Computed values

| Compound | System | Functional | Remark | Result |
|---|---|---|---|---|
| InP (F-43m) with Bi on 6.25% of the P sites (1.2×10²¹ cm⁻³) | periodic array of neutral dopants, at the undoped r2SCAN+rVV10 lattice, no spin-orbit coupling | r2SCAN meta-GGA | not checked against measurements | number of delocalized host-band carriers per dopant atom 0.00 |
| 3C-SiC:Sn (F-43m, [Sn] = 1.5×10²¹ cm⁻³, 3.12% of C sites) | non-SOC calculation, ordered array of neutral impurities, host at its undoped r2SCAN lattice constants | r2SCAN meta-GGA | not checked against measurements | number of delocalized host-band carriers per dopant atom 0.00 |
| heavily Ge-doped 4H-SiC (P6_3mc) with 6.25% substitution on the Si sublattice (3.0×10²¹ cm⁻³) | ordered neutral h-site dopants, 4 C neighbors, undoped-host lattice (r2SCAN), site sym. 3m, w/o SOC | r2SCAN meta-GGA | not checked against measurements; another form is close in energy, and other methods may prefer it | number of delocalized host-band carriers per dopant atom 0.00 |
| P-4m2 phase of Si3Ge with carbon substituted for 6.25% of its germanium atoms (7.5×10²⁰ dopants per cm³) | chemically ordered alloy, periodic neutral impurities, r2SCAN lattice of the undoped host, spin-orbit coupling neglected | HSE06 on r2SCAN geometries | not checked against measurements | number of delocalized host-band carriers per dopant atom 0.00; calculated undoped host band gap 0.907 eV; calculated E_LUMO − E_HOMO of the doped cell over the sampled k-points 0.940 eV |
| crystalline silicon (Fd-3m) with 3.9×10²⁰ cm⁻³ of carbon impurities occupying 0.781% of the lattice sites | non-SOC calculation, ordered array of neutral impurities, host at its undoped r2SCAN lattice constants | r2SCAN meta-GGA | not checked against measurements | number of delocalized host-band carriers per dopant atom 0.00 |
| heavily Al-doped 4H-SiC (P6_3mc) with 6.25% substitution on the C sublattice (3.0×10²¹ cm⁻³) | ordered neutral h-site dopants, 4 Si neighbors, undoped-host lattice (r2SCAN), site sym. 3m, w/o SOC | LAK on r2SCAN geometries | not checked against measurements; another form is close in energy, and other methods may prefer it; one dopant per cell can't show mixed charge states | number of delocalized host-band carriers per dopant atom 0.00 |
| β-phase Ga2O3 (C2/m) doped on Ga sites to Al/(Al + Ga) = 2.5 at.% (9.5×10²⁰ Al atoms/cm³) | uncharged dopants in a regular array, each next to 6 oxygen atoms, r2SCAN lattice as before doping, mirror-only site symmetry, SOC ignored | TASK on r2SCAN geometries | not checked against measurements; another form is close in energy, and other methods may prefer it | number of delocalized host-band carriers per dopant atom 0.00 |
| 3C-SiC:Al (F-43m, [Al] = 1.8×10²¹ cm⁻³, 3.7% of C sites) | non-SOC calculation, ordered array of neutral impurities, host at its undoped r2SCAN lattice constants | r2SCAN meta-GGA | not checked against measurements; one dopant per cell can't show mixed charge states | number of delocalized host-band carriers per dopant atom 0.00 |
| P-4m2 phase of Si3Ge with carbon substituted for 2.08% of its germanium atoms (2.5×10²⁰ dopants per cm³) | chemically ordered alloy, periodic neutral impurities, r2SCAN lattice of the undoped host, spin-orbit coupling neglected | TASK on r2SCAN geometries | not checked against measurements | number of delocalized host-band carriers per dopant atom 0.00 |
| Zn-site-doped ZnO (P63mc, [Ca]/([Ca]+[Zn]) = 6.25%, N_Ca = 2.6×10²¹ cm⁻³) | non-SOC calculation, ordered array of neutral impurities, host at its undoped r2SCAN lattice constants | TASK on r2SCAN geometries | not checked against measurements | number of delocalized host-band carriers per dopant atom 0.00 |
| heavily doped InGaZnO4 (R3m) in which 3.1×10²¹ scandium atoms per cm³ replace 25% of the gallium atoms | Ga/Zn layer-ordered crystal, periodic neutral dopants, pristine r2SCAN cell, no SOC | HSE06 on r2SCAN geometries | not checked against measurements | number of delocalized host-band carriers per dopant atom 0.00; calculated undoped host band gap 2.996 eV; calculated E_LUMO − E_HOMO of the doped cell over the sampled k-points 3.238 eV |
| 4H-SiC (P63mc) with Ge on 1.56% of the C sites (7.6×10²⁰ cm⁻³) | periodic array of neutral dopants, site beside 4 Si (quasi-cubic), at the undoped r2SCAN lattice, site symmetry 3m, no spin-orbit coupling | TASK on r2SCAN geometries | not checked against measurements; another form is close in energy, and other methods may prefer it | number of delocalized host-band carriers per dopant atom 0.00 |
| P63mc 4H-SiC with 0.781% substitution of C by Sn (3.8×10²⁰ cm⁻³) | ordered neutral h-site dopants, 4 Si neighbors, undoped-host lattice (r2SCAN), site sym. 3m, w/o SOC | TASK on r2SCAN geometries | not checked against measurements; another form is close in energy, and other methods may prefer it | number of delocalized host-band carriers per dopant atom 0.00 |
| crystalline germanium (Fd-3m) with 3.4×10²⁰ cm⁻³ of silicon impurities occupying 0.781% of the lattice sites | non-SOC calculation, ordered array of neutral impurities, host at its undoped r2SCAN lattice constants, conduction band edge defined at L | HSE06 on r2SCAN geometries | not checked against measurements | number of delocalized host-band carriers per dopant atom 0.00; calculated E_LUMO − E_HOMO of the doped cell over the sampled k-points 0.709 eV |
| SiGe (F-43m) with N on 3.12% of the Si sites (7.3×10²⁰ cm⁻³) | ordered alloy, periodic array of neutral dopants, at the undoped r2SCAN lattice, no spin-orbit coupling | r2SCAN meta-GGA | not checked against measurements; one dopant per cell can't show mixed charge states | number of delocalized host-band carriers per dopant atom 0.00 |
| 3C-SiC:N (F-43m, [N] = 1.5×10²¹ cm⁻³, 3.12% of Si sites) | without spin-orbit coupling, r2SCAN cell size and shape kept as before doping, periodically spaced neutral dopants, local point group 3m | TASK on r2SCAN geometries | not checked against measurements; one dopant per cell can't show mixed charge states | number of delocalized host-band carriers per dopant atom 0.00 |
| InAs (space group F-43m) doped with 5.6×10²⁰ cm⁻³ Tl occupying 3.12% of the In sublattice | non-SOC calculation, ordered array of charge-neutral dopants, undoped r2SCAN+rVV10 cell parameters | r2SCAN meta-GGA | not checked against measurements | number of delocalized host-band carriers per dopant atom 0.00 |
| 4H-SiC (P63mc) with In on 2.08% of the C sites (1.0×10²¹ cm⁻³) | periodic array of neutral dopants, site beside 4 Si (hexagonal), at the undoped r2SCAN lattice, site symmetry 3m, no spin-orbit coupling | r2SCAN meta-GGA | not checked against measurements; another form is close in energy, and other methods may prefer it; one dopant per cell can't show mixed charge states | number of delocalized host-band carriers per dopant atom 0.00 |
| Ge-substituted GaN (P63mc, N-site dopant fraction 2.08%, dopant density 9.2×10²⁰ cm⁻³) | non-SOC calculation, ordered array of neutral impurities, host at its undoped r2SCAN lattice constants | LAK on r2SCAN geometries | not checked against measurements; one dopant per cell can't show mixed charge states | number of delocalized host-band carriers per dopant atom 0.00 |
| P-4m2 phase of Si3Ge with tin substituted for 2.08% of its germanium atoms (2.5×10²⁰ dopants per cm³) | chemically ordered alloy, periodic neutral impurities, r2SCAN lattice of the undoped host, spin-orbit coupling neglected | TASK on r2SCAN geometries | not checked against measurements | number of delocalized host-band carriers per dopant atom 0.00 |
| SiGe (space group F-43m) doped with 7.3×10²⁰ cm⁻³ Pb occupying 3.12% of the Si sublattice | chemically ordered alloy, periodic neutral impurities, r2SCAN lattice of the undoped host, spin-orbit coupling neglected | LAK on r2SCAN geometries | not checked against measurements | number of delocalized host-band carriers per dopant atom 0.00 |
| heavily Te-doped 4H-SiC (P6_3mc) with 6.25% substitution on the C sublattice (3.0×10²¹ cm⁻³) | ordered neutral h-site dopants, 4 Si neighbors, undoped-host lattice (r2SCAN), site sym. 3m, w/o SOC | TASK on r2SCAN geometries | not checked against measurements; another form is close in energy, and other methods may prefer it; one dopant per cell can't show mixed charge states | number of delocalized host-band carriers per dopant atom 0.00 |
| monoclinic β polymorph of Ga2O3 (C2/m) with Ga-site Sb doping (site fraction 4.17%, dopant density 1.6×10²¹/cm³) | uncharged dopants in a regular array, each next to 6 oxygen atoms, r2SCAN lattice as before doping, mirror-only site symmetry, SOC ignored | LAK on r2SCAN geometries | not checked against measurements; another form is close in energy, and other methods may prefer it; one dopant per cell can't show mixed charge states | number of delocalized host-band carriers per dopant atom 0.00 |
| SiGe (F-43m) with Pb on 6.25% of the Si sites (1.5×10²¹ cm⁻³) | ordered alloy, periodic array of neutral dopants, at the undoped r2SCAN lattice, no spin-orbit coupling | TASK on r2SCAN geometries | not checked against measurements | number of delocalized host-band carriers per dopant atom 0.00 |
| Si3Ge:N (P-4m2, 12.5% of Ge sites, [N] = 1.5×10²¹ cm⁻³) | ordered alloy, periodic array of neutral dopants, at the undoped r2SCAN lattice, site symmetry m, no spin-orbit coupling | HSE06 on r2SCAN geometries | not checked against measurements; another form is close in energy, and other methods may prefer it; one dopant per cell can't show mixed charge states | number of delocalized host-band carriers per dopant atom 0.00 |
| Ge (Fd-3m) with C on 1.56% of the Ge sites (6.8×10²⁰ cm⁻³) | periodic array of neutral dopants, at the undoped r2SCAN lattice, no spin-orbit coupling, conduction band edge taken at L | HSE06 on r2SCAN geometries | not checked against measurements | number of delocalized host-band carriers per dopant atom 0.00 |
| ZnO (P63mc) with Sr on 2.78% of the Zn sites (1.2×10²¹ cm⁻³) | periodic array of neutral dopants, at the undoped r2SCAN lattice, no spin-orbit coupling | r2SCAN meta-GGA | not checked against measurements | number of delocalized host-band carriers per dopant atom 0.00 |
| 4H-SiC (P63mc) with Sn on 6.25% of the Si sites (3.0×10²¹ cm⁻³) | periodic array of neutral dopants, site beside 4 C (hexagonal), at the undoped r2SCAN lattice, site symmetry 3m, no spin-orbit coupling | r2SCAN meta-GGA | not checked against measurements; another form is close in energy, and other methods may prefer it | number of delocalized host-band carriers per dopant atom 0.00 |
| N-doped Si (Fd-3m, 3.12 at.% substitutional N, 1.5×10²¹ cm⁻³) | without spin-orbit coupling, r2SCAN cell size and shape kept as before doping, periodically spaced neutral dopants, local point group 3m | HSE06 on r2SCAN geometries | not checked against measurements; another form is close in energy, and other methods may prefer it; one dopant per cell can't show mixed charge states | number of delocalized host-band carriers per dopant atom 0.00 |
| Ia-3 phase of In2O3 with lanthanum incorporated at 3.12% of its indium sites (9.5×10²⁰ dopants per cm³) | neutral impurity under periodic boundary conditions, site surrounded by 6 O, site-symmetry group 2, cell held at the undoped r2SCAN lattice, without spin-orbit coupling | HSE06 on r2SCAN geometries | not checked against measurements; another form is close in energy, and other methods may prefer it | number of delocalized host-band carriers per dopant atom 0.00; calculated E_LUMO − E_HOMO of the doped cell over the sampled k-points 2.701 eV |
| InP (F-43m) with O on 1.56% of the P sites (3.1×10²⁰ cm⁻³) | periodic array of neutral dopants, at the undoped r2SCAN+rVV10 lattice, no spin-orbit coupling | LAK on r2SCAN geometries | not checked against measurements; one dopant per cell can't show mixed charge states | number of delocalized host-band carriers per dopant atom 0.00 |
| monoclinic β polymorph of Ga2O3 (C2/m) with Ga-site In doping (site fraction 8.33%, dopant density 3.2×10²¹/cm³) | periodic neutral impurity centers, 6 O in the first coordination shell, pristine r2SCAN lattice vectors, non-SOC calculation | r2SCAN meta-GGA | not checked against measurements | number of delocalized host-band carriers per dopant atom 0.00 |